Computed values

A Si atom (in SiH3; bonded to 3 H, and to 3 Cu of the surface) of reacted Si2H6 (split into SiH3 (on Cu and O) and SiH3 (on Cu)) on bare Cu2O(111) (coverage 0.81 per nm²) was studied in PBEsol ΔSCF on r2SCAN+rVV10 geometries (remark: not checked against measurements; another termination may be more stable; the surface is metastable, as it has a lower form; includes a rearrangement of the slab; other products may be lower), where its Si 2p3/2 BE shift (reference: Si attached to Si and 3 H in Si2H6 vapor) equals -1.19 eV. Within r2SCAN ΔSCF on r2SCAN+rVV10 geometries, a Si atom (in Cl2Si; bonded to 2 Cl, and to 2 O of the surface) of reacted SiCl4 (split into Cl2Si (on O) and 2 × Cl (on Ga)) on adsorbate-free β-Ga2O3(010) (coverage 0.73 × 10¹⁴ cm⁻²) (remark: not checked against measurements; the surface is metastable, as it has a lower form; other products may be lower) is found to have a Si 2p3/2 binding energy shift relative to Si bonded to 4 Cl in gas-phase SiCl4 of -1.48 eV, an initial-state component of the Si 2p3/2 binding energy shift with respect to Si coordinated by 4 Cl atoms in gaseous SiCl4 of -0.57 eV and a final-state contribution to the Si 2p3/2 core-level shift relative to Si bonded to 4 Cl in gas-phase SiCl4 of -0.91 eV. A Si atom (in a molecule with no bond to the surface; bonded to N and 3 C) of intact adsorbed SiMe3(NMe2) on Ru(0001), with a full layer of H in fcc hollows (coverage 0.99 per nm²) was studied in PBEsol ΔSCF on r2SCAN+rVV10 geometries (remark: not checked against measurements; the hole is probably overscreened in this small cell), where its core-level Si 2p3/2 binding-energy shift (relative to Si bonded to N and 3 C in gaseous SiMe3(NMe2), after adding the adsorbate-free surface's work function) equals -0.67 eV. Within HSE06 ΔSCF on r2SCAN+rVV10 geometries, a Si atom (bonded to 2 N and 2 C) of intact adsorbed SiMe2(NMe2)2 on a-HfO2 (6.7 F/nm²) (coverage 0.84 × 10¹⁴ cm⁻²) (remark: not checked against measurements; one small patch, and a learned potential made the glass; the surface is metastable, as it has a lower form) is found to have a silicon 2p3/2 binding energy minus that of silicon bonded to 2 nitrogen and 2 carbon atoms in gaseous SiMe2(NMe2)2 of 1.60 eV. Within HSE06 ΔSCF on r2SCAN+rVV10 geometries, a Si atom (in Cl5Si2; bonded to 2 Cl and Si, and to O of the surface) of the adsorbed product of the step O-H* + Si2Cl6 → O-Si(SiCl3)Cl2* + HCl (SiCl3 = trichlorosilyl) on hydroxylated anatase TiO2 (001) facet with 4.7 singly coordinated OH groups per nm² (coverage 0.78 × 10¹⁴ cm⁻²) (remark: not checked against measurements; the real surface's full reconstruction is left out; the product may have lower forms) is found to have a Si 2p3/2 BE shift (reference: Si attached to Si and 3 Cl in Si2Cl6 vapor) of -1.41 eV. Within r2SCAN ΔSCF on r2SCAN+rVV10 geometries, a Si atom (bonded to C and 2 Cl, and to 2 O of the surface) of intact adsorbed Si(nPr)Cl3 on surface-hydroxylated m-ZrO2(-111) (4.5 OH_br/nm²) (coverage 0.75 × 10¹⁴ cm⁻²) (remark: not checked against measurements; partly dissociated, with a bond stretched by over 18%; at best metastable, as a reacted form is lower; a bond of the surface opens) is found to have a core-level Si 2p3/2 binding-energy shift (relative to Si bonded to C and 3 Cl in gaseous Si(nPr)Cl3) of -1.86 eV, an initial-state part of the Si 2p3/2 shift (relative to Si bonded to C and 3 Cl in gaseous Si(nPr)Cl3) of -0.54 eV and a final-state (screening) part of the Si 2p3/2 shift (relative to Si bonded to C and 3 Cl in gaseous Si(nPr)Cl3) of -1.32 eV. Within PBEsol ΔSCF on r2SCAN+rVV10 geometries, a Si atom (in SiH3; bonded to 3 H, and to 3 Co of the surface) of the adsorbed product of the step SiH3(NiPr2) → SiH3* + NiPr2* on clean (0001) surface of cobalt (coverage 1.19 × 10¹⁴ cm⁻²) (remark: not checked against measurements; the product may have lower forms) is found to have a ΔBE(Si 2p3/2) vs. Si bonded to 3 H and N in SiH3(NiPr2)(g) (adsorbate-free surface work function added) of -1.53 eV. Within PBEsol ΔSCF on r2SCAN+rVV10 geometries, a Si atom (bonded to N and 3 C) of intact adsorbed SiMe3(NMe2) on unfunctionalized (0001) face of hexagonal La2O3 (coverage 0.83 × 10¹⁴ cm⁻²) (remark: not checked against measurements; a little less sure, as it converged slowly) is found to have a Si 2p3/2 core-level shift (CLS) referenced to Si with one N and 3 C neighbors in the free SiMe3(NMe2) molecule of -0.35 eV. Within r2SCAN ΔSCF on r2SCAN+rVV10 geometries, a Si atom (in C2H7O3Si; bonded to 3 O, and to O of the surface) of the adsorbed product of the step O-Si(OMe)3* + H2O → O-Si(OH)(OMe)2* + MeOH (earlier: Si(OMe)4 binds at O-H and loses OMe as MeOH) on amorphous SiO2 with a surface OH density of 4.1 nm⁻² (coverage 0.69 × 10¹⁴ cm⁻²) (remark: not checked against measurements; one small patch, and a learned potential made the glass; the surface is metastable, as it has a lower form; the product may have lower forms) is found to have a core-level Si 2p3/2 binding-energy shift (relative to Si bonded to 4 O in gaseous Si(OMe)4) of 0.44 eV, an initial-state part of the Si 2p3/2 shift (relative to Si bonded to 4 O in gaseous Si(OMe)4) of 0.97 eV and a final-state (screening) part of the Si 2p3/2 shift (relative to Si bonded to 4 O in gaseous Si(OMe)4) of -0.53 eV. A Si atom (bonded to 2 H and 2 Cl) of intact adsorbed SiH2Cl2 on bare non-crystalline Al2O3 (coverage 0.90 × 10¹⁴ cm⁻²) was studied in HSE06 ΔSCF on r2SCAN+rVV10 geometries (remark: not checked against measurements; one small patch, and a learned potential made the glass; at best metastable, as a reacted form is lower), where its Si 2p3/2 binding energy shift with respect to Si bound to 2 H and 2 Cl atoms in gaseous SiH2Cl2 equals -0.01 eV.